DFT results

When Ca substituting for Sr (site 1 of 2) in LiSr3Ru2O9 (space group P-3) (1 in 9) is calculated with DFT (PBEsol), the electronic density of states near the Fermi level (within about 0.4 eV) is 0.565 states/eV per atom.
We ran hybrid DFT (HSE06) on neutral antisite Au on the Ga sublattice (Au_Ga) (next to 4 Au and 6 Cu) in Au3Cu7Ga4 (space group P-1, #2) (supercell of 28 atoms) and found that its electronic density of states near the Fermi level (within about 0.4 eV) is 0.237 states/eV per atom.
We ran BEEF-vdW on a neutral Pd-on-Mg antisite in Mg2HfPd9 (space group P4/mmm) (48-atom cell) and found that its electronic density of states near the Fermi level (within about 0.4 eV) is 0.761 states/eV per atom.
We ran HSE12s on Nb incorporated on the vanadium sublattice (Nb_V) in VIr2Co (space group P4/mmm, #123) (1 of 8 replaced) and found that its electronic density of states near the Fermi level (within about 0.4 eV) is 0.376 states/eV per atom.
When Pb incorporated on the Ga sublattice (Pb_Ga) (5-fold site) in La2Pt4NiGa3 (space group C222, #21) (1 of 9 replaced) is calculated with hybrid DFT (HSE06), the electronic density of states near the Fermi level (within about 0.4 eV) is 0.402 states/eV per atom.
When a neutral H interstitial (H_i) in CaIrSn3 (space group I4mm, #107) (supercell of 25 atoms) is calculated with DFT (PBEsol), the electronic density of states near the Fermi level (within about 0.4 eV) is 0.344 states/eV per atom.
When C substituting for N in Hf5BN4 (space group I4/m) (1 in 12) is calculated with DFT (r2SCAN), the electronic density of states near the Fermi level (within about 0.4 eV) is 0.221 states/eV per atom.
We ran DFT (PBEsol) on a neutral Ge-site vacancy (V_Ge) (site 6 of 13) in Sn3Ge13 (space group Cm, #8) (supercell of 48 atoms) and found that its electronic density of states near the Fermi level (within about 0.4 eV) is 0.185 states/eV per atom.
We ran r2SCAN+D3(BJ) on a neutral Ag-site vacancy (V_Ag) (next to 6 Ag, 1 Al and 7 Mg) in Mg3Ag4Al (space group R-3m, #166) (supercell of 32 atoms) and found that its electronic density of states near the Fermi level (within about 0.4 eV) is 0.266 states/eV per atom.
We ran rev-vdW-DF2 on Lu substituting for Hf in HfZr3STe7 (space group P3m1) (1 in 4) and found that its electronic density of states near the Fermi level (within about 0.4 eV) is 0.259 states/eV per atom.
When W substituting for Y in tetragonal YC2 (space group I4/mmm) (1 in 16) is calculated with MS1, the electronic density of states near the Fermi level (within about 0.4 eV) is 0.246 states/eV per atom.
We ran optPBE-vdW on LaLu5IrTe2 (space group Amm2, #38) and found that its electronic density of states near the Fermi level (within about 0.4 eV) is 0.831 states/eV per atom.
When a neutral Ga vacancy in Ti5InGa2 (space group I4/mcm) (32-atom cell) is calculated with hybrid DFT (HSE06), the electronic density of states near the Fermi level (within about 0.4 eV) is 0.692 states/eV per atom.
When Ru4GeSi3 (space group P4/mmm, #123) is calculated with BEEF-vdW, the electronic density of states near the Fermi level (within about 0.4 eV) is 0.169 states/eV per atom.
We ran MS-B86bl on VZn3Pt5 (space group Imm2, #44) and found that its electronic density of states near the Fermi level (within about 0.4 eV) is 0.611 states/eV per atom.
When Pd substituting for Pt in Nb2Mn3Pt (space group R-3m) (1 in 4) is calculated with DFT (PBEsol), the electronic density of states near the Fermi level (within about 0.4 eV) is 1.094 states/eV per atom.
When In substituting for Al in ReAl12 (space group Im-3) (8.33% In) is calculated with hybrid DFT (HSE06), the electronic density of states near the Fermi level (within about 0.4 eV) is 0.205 states/eV per atom.
We ran vdW-DF-cx on MgNbZn2 (space group P4/mmm, #123) and found that its electronic density of states near the Fermi level (within about 0.4 eV) is 0.347 states/eV per atom.
When a neutral Ni-on-Au antisite (next to 8 Au and 4 Ni) in MoNiAu2 (space group P4mm) (32-atom cell) is calculated with BEEF-vdW, the electronic density of states near the Fermi level (within about 0.4 eV) is 0.755 states/eV per atom.
We ran DFT (PBEsol) on Zr incorporated on the Ta sublattice (Zr_Ta) in TaNbMo2C2 (space group P3m1, #156) (1 of 4 replaced) and found that its electronic density of states near the Fermi level (within about 0.4 eV) is 0.382 states/eV per atom.
We ran DFT (r2SCAN) on Ca3PdGa3Sn2 (space group P-62m, #189) and found that its electronic density of states near the Fermi level (within about 0.4 eV) is 0.362 states/eV per atom.
When the neutral Ga self-interstitial (Ga_i) in Co2Ga3 (space group P-3m1, #164) (supercell of 30 atoms) is calculated with r2SCAN+SOC, the electronic density of states near the Fermi level (within about 0.4 eV) is 0.582 states/eV per atom.
We ran TASK on Pb2CdHgSn4Se8 (space group P2/m) and found that its electronic density of states near the Fermi level (within about 0.4 eV) is 0.180 states/eV per atom.
When a neutral Fe-on-Ga antisite in Cr2FeGaN (space group P4/mmm) (30-atom cell) is calculated with DFT (PBEsol) (remark: doubtful), the electronic density of states near the Fermi level (within about 0.4 eV) is 0.911 states/eV per atom, the spin polarization P close to the Fermi level is -10.66 %, the net magnetic moment of the simulation cell (spin only) is 6.116 μ_B and the maximum local spin moment is 1.910 μ_B.
When Sb incorporated on the S sublattice (Sb_S) in Pt4SSe6Te (space group P1, #1) (1 of 4 replaced) is calculated with SOGGA, the electronic density of states near the Fermi level (within about 0.4 eV) is 0.290 states/eV per atom.
When a neutral Ti-site vacancy (V_Ti) in Sr3Ti2AlO9 (space group P-3m1, #164) (supercell of 45 atoms) is calculated with r2SCAN+rVV10, the electronic density of states near the Fermi level (within about 0.4 eV) is 0.644 states/eV per atom.
We ran optB88-vdW on a neutral Zn vacancy in SrPd2ZnGa (space group I-4m2) (25-atom cell) and found that its electronic density of states near the Fermi level (within about 0.4 eV) is 0.442 states/eV per atom.
When Fe8Pt (space group I4/mmm, #139) is calculated with AM05, the electronic density of states near the Fermi level (within about 0.4 eV) is 0.807 states/eV per atom, the spin polarization P close to the Fermi level is -19.41 % and the maximum local spin moment is 2.658 μ_B.
We ran hybrid DFT (HSE06) on Zr2TaNb3N6 (space group Pm) and found that its electronic density of states near the Fermi level (within about 0.4 eV) is 0.260 states/eV per atom.
We ran HISS on W3MoRu12 (space group Pmm2, #25) and found that its electronic density of states near the Fermi level (within about 0.4 eV) is 0.843 states/eV per atom.
We ran HISS on Hf6Zr2C4N (space group C2/m) (remark: doubtful: the average over energy may be far from the value at the Fermi level itself, and can even change the other way) and found that its electronic density of states near the Fermi level (within about 0.4 eV) is 0.256 states/eV per atom.
When La2ZnIn (space group P4/mmm) is calculated with r2SCAN+D3(BJ), the electronic density of states near the Fermi level (within about 0.4 eV) is 0.804 states/eV per atom.